Ba2OsBiO6 (No. 148)
functional: TASK
net spin moment: 0.30 μB/atom